1. a-Al2O3 with an OH site density of 7.2 sites/nm², Mo(CO)6 adsorbed on a full inhibitor layer of pyridine (bound by pyridine → pyridine*; 0.9 per nm²), 1.11 nm² surface unit cell, gas-phase pressure of 10 Pa: transition-state theory on optB88-vdW//r2SCAN+rVV10 (remark: not checked against measurements; one patch of a glass that a learned potential made; the slab has a lower form; with estimated vibrations) log10 of the equilibrium fractional coverage by the intact molecule, ignoring reactions (250 °C) -3.4
2. bare Co(0001) surface, bis(cyclopentadienyl)cobalt adsorbed on a full inhibitor layer of bis(dimethylamino)dimethylsilane (bound by SiMe2(NMe2)2 → SiC6H17N2* + ½ H2; 0.7 per nm²), 1.47 nm² surface unit cell, gas-phase pressure of 10 Pa: transition-state theory on optB88-vdW//r2SCAN+rVV10 (remark: not checked against measurements; with estimated vibrations) log10 of the equilibrium fractional coverage by the intact molecule, ignoring reactions (250 °C) -1.9
3. clean (100) surface of TiN, WCl5 adsorbed on a full inhibitor layer of bis(dimethylamino)dimethylsilane (bound by SiMe2(NMe2)2 → SiC4H12N* + C2H6N*; 1.1 per nm²), less one molecule per cell,, 1.78 nm² surface unit cell, gas-phase pressure of 10 Pa: transition-state theory on r2SCAN+rVV10 (remark: not checked against measurements; its electronic state is in doubt; with estimated vibrations) log10 of the equilibrium fractional coverage by the intact molecule, ignoring reactions (400 °C) 0.0
4. bare Ru(0001) surface, bis(ethylcyclopentadienyl)ruthenium adsorbed on a full inhibitor layer of pivalic acid (bound by tBuCOOH → C5H9O2* + ½ H2; 3.8 per nm²), 1.57 nm² surface unit cell, gas-phase pressure of 10 Pa: transition-state theory on optB88-vdW//r2SCAN+rVV10 (remark: not checked against measurements; with estimated vibrations) log10 of the equilibrium fractional coverage by the intact molecule, ignoring reactions (250 °C) -7.0
5. amorphous Si3N4, surface groups: 4.3 NH2/nm² + 4.3 NH/nm², dicarbonyl(methylcyclopentadienyl)(nitrosyl)molybdenum adsorbed on a full inhibitor layer of acetic acid (bound by AcOH + NH2* → C2H3O2* + NH3; 4.3 per nm²), less one molecule per cell,, 1.16 nm² surface unit cell, gas-phase pressure of 10 Pa: transition-state theory on optB88-vdW//r2SCAN+rVV10 (remark: not checked against measurements; one patch of a glass that a learned potential made; the slab has a lower form; with estimated vibrations) log10 of the equilibrium fractional coverage by the intact molecule, ignoring reactions (250 °C) -5.3
6. a-SiO2 with an OH site density of 4.1 sites/nm², HfCl4 adsorbed on a full inhibitor layer of trimethoxy(phenyl)silane (bound by SiPh(OMe)3 + H* → SiC8H11O2* + CH4O; 2.1 per nm²), less one molecule per cell,, 1.45 nm² surface unit cell, gas-phase pressure of 10 Pa: transition-state theory on optB88-vdW//r2SCAN+rVV10 (remark: not checked against measurements; one patch of a glass that a learned potential made; the reference layer relaxed to a lower form; the slab has a lower form; with estimated vibrations) log10 of the equilibrium fractional coverage by the intact molecule, ignoring reactions (250 °C) -0.1
7. amorphous HfO2 with 6.7 OH per nm², tetrakis(dimethylamido)hafnium adsorbed on a full inhibitor layer of hexamethyldisilazane (bound by SiMe3(NHSiMe3) + H* → SiC3H9* + SiC3H11N; 2.5 per nm²), 1.19 nm² cell, gas at 10 Pa: transition-state theory on r2SCAN+rVV10 (remark: not checked against measurements; one patch of a glass that a learned potential made; with estimated vibrations) log10 of the equilibrium fractional coverage by the intact molecule, ignoring reactions (250 °C) -8.3
8. 4H-SiC(0001) with each outermost Si atom capped by a single OH, MoO2Cl2 adsorbed, 0.98 nm² surface unit cell, gas-phase pressure of 10 Pa: transition-state theory on r2SCAN+rVV10 (remark: not checked against measurements; on the hexagonally stacked one of this polytype's two terraces) log10 of the equilibrium fractional coverage by the intact molecule, ignoring reactions (250 °C) -8.9
9. hydroxylated m-ZrO2(-111) surface (4.5 bridging OH/nm²), H2O adsorbed on a full inhibitor layer of aniline (bound by aniline + OH* → C6H6N* + H2O; 2.3 per nm²), 1.33 nm² surface unit cell, gas-phase pressure of 10 Pa: transition-state theory on HSE06-D3(BJ)//r2SCAN+rVV10 (remark: r2SCAN+rVV10 missed its lab check on layers' densities and losses) log10 of the equilibrium fractional coverage by the intact molecule, ignoring reactions (250 °C) -4.1
10. bare Mo(110) surface, tetrakis(dimethylamido)hafnium adsorbed on a full inhibitor layer of ethanol (bound by EtOH → C2H5O* + ½ H2; 5.9 per nm²), less one molecule per cell,, 1.54 nm² surface unit cell, gas-phase pressure of 10 Pa: transition-state theory on rev-vdW-DF2//r2SCAN+rVV10 (remark: not checked against measurements; the reference layer relaxed to a lower form; with estimated vibrations) log10 of the equilibrium fractional coverage by the intact molecule, ignoring reactions (250 °C) -10.8
11. Cu2O(100) with 5.6 bridging OH/nm² (model of native copper oxide), bis(acetylacetonato)dicarbonylruthenium adsorbed, 1.43 nm² surface unit cell, gas-phase pressure of 10 Pa: transition-state theory on HSE06-D3(BJ)//r2SCAN+rVV10 (remark: not checked against measurements) log10 of the equilibrium fractional coverage by the intact molecule, ignoring reactions (250 °C) -4.5
12. bare Cu(111) surface, MoOCl4 adsorbed, 0.88 nm² surface unit cell, gas-phase pressure of 10 Pa: transition-state theory on optB88-vdW//r2SCAN+rVV10 (remark: not checked against measurements) log10 of the equilibrium fractional coverage by the intact molecule, ignoring reactions (250 °C) 0.0